{"formula": "zircon (ZrSiO4)", "case": "complex of an interstitial H atom and an interstitial H atom, charge -1, spin 1/2, about C1 symmetry, nucleus: Si with 4 O at 1.61 to 1.64 Å, 3.69 Å from the atom with the most spin", "xc": "DD-PBE0 on HSE06 geometries", "remark": "this charge is never the stable one", "∫(ρ↑ − ρ↓) dV over the atom's Voronoi cell [electrons]": 0.004}
{"formula": "homogeneous gas-phase protolytic reaction between SiCl2(NH2)2 and NH3 producing SiCl(NH2)3 and HCl", "xc": "PW6B95-D3(BJ)//ωB97X-D3(BJ)", "remark": "the same calculation in ωB97M-V missed its lab check on activation energies; the saddle lies below the separated products", "activation enthalpy at 298 K relative to the separated reactants on the singlet surface [kJ/mol]": 9.4}
{"formula": "InGaZnO4", "sg": "P2/m", "case": "complex of Li incorporated on the Zn sublattice and N incorporated on the O sublattice, cation-ordered structure, O site coordinated by 2 Ga + 2 Zn, average distance 1.99 Å, total magnetic moment 1 μB for q = +3 and 2 μB for q = +2, metastable configuration for q = +2", "xc": "HISS", "remark": "one charge is never the lowest (negative U); such barriers missed their lab check, and real ones can be far lower", "classical hole-capture energy barrier from the crossing of the configuration-coordinate curves, initial charge +2 [eV]": 0.42}
{"formula": "O interstitial in amorphous Ga-Zn-O (Ga:Zn = 5:1)", "xc": "HSE", "remark": "a learned potential made the glass; not checked against measurements; it may sooner change its charge at most sites; a lower hop is often missed", "standard deviation over sites of the lowest single-hop barrier (charge 0, the O-O bond passes to another pair of O) [eV]": 0.23}
{"formula": "the aqueous oxidation of the Ge-Ge bond of GeH(OH)2-GeH3 (a cluster model of germanium) by H2O2 with NH3", "case": "3 further explicit waters, etchant at 1 mol/L, its parts already together, multistep oxidation", "xc": "PBE0-D3(BJ)/SMD//B3LYP-D4", "remark": "this method missed its lab check; in ωB97M-V/SMD it lies below a neighboring minimum, so is no barrier from that side", "Gibbs free energy of the first transition state (Ge-O bond formation and H transfer) relative to the separated reactants at 25 °C [kJ/mol]": 36.7}
{"formula": "α-quartz SiO2", "sg": "P3221", "case": "Ag on Si's site, net spin 1 μB at charge 0 and 0 μB at charge -1", "xc": "r²SCAN", "remark": "a lower electronic state was found; such values missed their lab check", "PL FWHM (0 K, electron capture, initial charge 0) [eV]": 0.49, "0 K emission peak width (FWHM) for capture of a VBM hole by the -1 charge state [eV]": 0.50}
{"formula": "BP", "sg": "F-43m", "case": "pure shear stress on the (111) plane in the [11-2] direction", "xc": "GGA-PBEsol", "shear component of the Cauchy stress at an imposed shear strain of 1.4% [GPa]": 2.04, "shear component of the Cauchy stress at an imposed shear strain of 3.5% [GPa]": 4.95, "shear component of the Cauchy stress at an imposed shear strain of 7% [GPa]": 9.45, "shear component of the Cauchy stress at an imposed shear strain of 10.5% [GPa]": 13.3, "shear component of the Cauchy stress at an imposed shear strain of 14% [GPa]": 16.2, "shear component of the Cauchy stress at an imposed shear strain of 17.5% [GPa]": 18.5}
{"formula": "amorphous oxide of Ga and Zn in the atomic ratio 1:1", "case": "O atom (bonded to 1 Ga and 2 Zn; 3.45 Å from the defect) at interstitial H (charge -1; as H on metal; nearest metals Zn at 1.6 Å, Zn at 1.8 Å, Ga at 2.9 Å, Zn at 3.2 Å and Zn at 3.3 Å)", "xc": "r²SCAN", "remark": "not checked against measurements; a learned potential made the glass; usually not the lowest form at this charge; without the cell's charged background, about 0.2 eV higher per unit of positive charge; with the core hole its sign may differ", "initial-state contribution to the O 1s binding energy shift from the average over O atoms in the defect-free film [eV]": -0.74, "O 1s binding energy shift without final-state effects, relative to the same atom in the absence of the defect [eV]": -0.10}
{"formula": "polar orthorhombic (Pca21) HfO2 with Sc on 12.5% of the cation sites and Mo on 6.25% of the cation sites", "case": "cell and ions relaxed to zero stress, single Hf26Sc4Mo2O64 SQS cell", "xc": "HSE", "tr(ε^S)/3 (static, relative)": 22.9, "clamped static relative permittivity along a (long axis)": 18.6, "constant-strain static dielectric constant, b-axis component": 25.1, "static dielectric constant along the polar c axis at fixed strain": 25.1}
{"formula": "zinc-blende GaAs", "sg": "F-43m", "case": "Au on Ga's site, charge 0, spin 1, about C3v symmetry, nucleus: Ga with 4 As at 2.43 to 2.45 Å, 4.12 Å from the atom with the most spin, mean of 3 alike", "xc": "r2SCAN on HSE06 geometries", "remark": "the ground state is unsure; sensitive to the k-mesh; rough, as it's sensitive to the k-mesh; the isotropic part lacks core polarization; in a test radical the isotropic part was over 25% off the all-electron value", "gallium-69 contact hyperfine constant [MHz]": -13.6, "⁶⁹Ga anisotropic hyperfine parameter b (A∥ = a + 2b) [MHz]": -0.39}
{"formula": "bare Ru(0001)", "case": "loss peak (mostly the symmetric stretch of H bonded to Ru and Si) in the infrared difference spectrum (after less before, reacting groups only, field normal to the surface, 20 cm-1 line width) of the step SiH3* → SiH2* + H* (earlier: SiH4 dissociates at its bond to H), 1.0 nm² cell", "xc": "r2SCAN+rVV10", "remark": "not checked against measurements; other bonds also changed, which the equation doesn't show; the product may have lower forms", "lost infrared intensity, normalised to one cell and quoted for a single line of matching height [km/mol]": 14}
{"formula": "gas-phase dissociative ionization e⁻ + PMe2(NEt2) → PMe2⁺ + NEt2 + 2 e⁻", "xc": "CCSD(T)//ωB97X-D3(BJ)", "remark": "not checked against measurements", "thermodynamic threshold energy at 0 K [eV]": 10.92}
{"formula": "amorphous multicomponent oxide with In, Ga and Zn cations in a mole ratio of 1:3:6", "case": "O atom (bonded to 1 In, 1 Ga and 1 Zn; 3.60 Å from the defect) at an O vacancy (charge 0; the missing O was bonded to 1 In, 1 Ga and 2 Zn; nearest metals In at 1.6 Å, Ga at 1.9 Å, Zn at 2.1 Å, Zn at 2.1 Å and Zn at 3.5 Å)", "xc": "r²SCAN", "remark": "such values missed their lab check; a learned potential made the glass", "C_Q(¹⁷O) [MHz]": 3.59, "asymmetry parameter of the nuclear quadrupole interaction": 0.71}
{"formula": "amorphous Si2N2O with surface concentrations [NH2] = 1.7 nm⁻², [OH] = 3.4 nm⁻² and [NH] = 3.4 nm⁻²", "case": "etch step (*N)(*O)2Si(NH2) + HF(g) + HF(g) → (*O)2SiF(NH2) + *NH + HF(g) (HF breaking the Si-N back bond, with a second HF as the proton's relay), Si center, neighbors before reaction O (1.63 Å), O (1.64 Å), N (1.71 Å) and N (1.72 Å), scission of the 1.72 Å bond, 1.18 nm² cell", "xc": "rev-vdW-DF2//r2SCAN+rVV10", "remark": "r2SCAN+rVV10 missed its lab check on barriers; a higher saddle may lie on the way; its edge-sharing tetrahedra may be unusually reactive; one patch of a glass that a learned potential made; one site of one small amorphous model; the saddle covers only part of the step; the surface is metastable, as it has a lower form", "activation barrier relative to the adsorbed reactants [eV]": 1.10, "energy of the transition state with respect to the infinitely separated reactants [eV]": -0.62, "Ea,rev (from an intermediate) [eV]": 0.65, "effective activation energy Ea,eff (largest rise from any state to any subsequent state, desorption included) [eV]": 1.28}
{"formula": "gas-phase ligand exchange between Mo(CH2CHCH2)4 and SiH2Cl2 to form Mo(CH2CHCH2)3Cl and SiH2ClCH2CHCH2", "xc": "PBE0-D3(BJ)//ωB97X-D3(BJ)", "remark": "not checked against measurements", "molar reaction enthalpy ΔrH at T = 298 K [kJ/mol]": 19.0}
{"formula": "TiAl3", "sg": "I4/mmm", "case": "D0₂₂-type, [110] shear on (001), only the resolved shear stress nonzero", "xc": "r²SCAN", "remark": "not checked against measurements; in r2SCAN an instability sets in before the peak", "shear strain (engineering) at peak stress [%]": 22.8}